First-principles data

Q: What does DD-PBE0 on HSE06 geometries give for a native oxygen interstitial adjacent to indium substituting for gallium (O$_{i}$–In$_{Ga}$) in monoclinic Ga$_2$O$_3$ (charge -1, spin 1/2, on the Ga site with 6 O at a mean 2.00 Å, about C1 symmetry, nucleus: Ga with 6 O at 1.92 to 2.13 Å, 2.68 Å from the atom with the most spin) (remark: this charge is never the stable one)?
A: The C$_Q$(⁶⁹Ga) is 18.7 MHz and the Voronoi spin population of the atom is -0.004 electrons.

Q: What does ωB97M-V/SMD//B3LYP-D4 give for OH⁻ attack on a GeH$_2$F-SiH$_3$ cluster representing SiGe with Ge–Si bond rupture in aqueous medium (3 additional explicit H₂O, etchant at 1 mol L⁻¹, associative reaction path) (remark: this method missed its lab check; ωB97M-V's barriers for Ge and SiGe are far above those from measured etch rates)?
A: The contribution of the gas-phase electronic energy to Δ‡G at T = 25 °C is 86.0 kJ/mol, the continuum solvation component of the Gibbs free energy barrier at 25 °C is 22.2 kJ/mol, the ZPE contribution to ΔG‡ at 25 °C is -15.6 kJ/mol, the thermal enthalpy contribution to ΔG‡ at 25 °C is -1.6 kJ/mol and the -TΔS term in the Gibbs free energy barrier at 25 °C is 1.8 kJ/mol.

Q: What does RPBE on r2SCAN geometries give for bismuth diffusion via vacancies in TiC (titanium carbide) (space group Fm-3m) (on the Ti sublattice, in a pair with one Ti vacancy) (remark: not checked against measurements)?
A: The impurity–vacancy binding energy (positive if attractive) is 3.09 eV.

Task: estimate the PBEsol ΔSCF on r2SCAN+rVV10 geometries result for an F atom (bonded to Si of the surface) of reacted BF3 (split into BF2 (on Ge) and F (on Si)) on (100)-oriented Si$_{0.5}$Ge$_{0.5}$ with a bare surface (tilted dimers, p(2×2) superstructure) (adsorption density 0.82 nm⁻²) (remark: not checked against measurements; one random arrangement of the alloy; other products may be lower).
Answer: F 1s binding energy minus that of F bonded to B in gaseous BF$_3$ -4.51 eV

Q: What does DFT-r2SCAN give for an isolated [0001] nanowire with a diameter of 0.61 nm, made of VSi$_2$ (vanadium silicide) (space group P6$_2$22) (15 atoms/cell, cell formula V$_5$Si$_{10}$) (remark: partly reconstructed from the ideal cut; magnetic here, unlike the bulk, perhaps spuriously; functionals differ widely on its moments; its moments gain little, and may vanish with more k-points)?
A: The maximum magnetic moment per atomic site is 1.07 μB, the min. on-site moment μ$_{min}$ (negative if antiparallel to μ$_{max}$) is -0.64 μB and the net total of the atom-resolved magnetic moments (15-atom cell) is 0.31 μB.

Task: estimate the r2SCAN+rVV10 result for carbon at an interstitial site (C$_{i}$) in Mg$_3$CdTe$_4$ (magnesium cadmium telluride) (space group P-43m) (chemically ordered alloy) (remark: the spin is unsure; a lower state may be missing).
Answer: no. of unpaired electrons for defect charge +3 1, no. of unpaired electrons for defect charge +2 0.0, no. of unpaired electrons for defect charge +1 1, no. of unpaired electrons for defect charge 0 2, no. of unpaired electrons for defect charge -1 1 and no. of unpaired electrons for defect charge -2 0.0

Q: What does rev-vdW-DF2 give for the reaction Cu(dmap)2* → Cu(dmap)* + dmap* on Al-terminated θ-CuAl2(001) precovered with 1.1 dmap per nm² (1.83 nm² cell, dmap: 1-dimethylamino-2-propoxide) (remark: this method missed its lab check on clean surfaces' barriers; the surface itself rearranges; it binds differently on the clean surface; the clean surface's value is doubtful)?
A: The difference in gas-referenced transition-state energy between the covered and clean surfaces (covered − clean) is 0.57 eV.

Q: What does r2SCAN-D4//ωB97X-D3(BJ) give for the gas-phase dissociative electron attachment e⁻ + InCl2(hmds) → InCl2 + hmds⁻ (hmds: bis(trimethylsilyl)amido) (remark: not checked against measurements)?
A: The 0 K thermochemical threshold energy is 0.62 eV.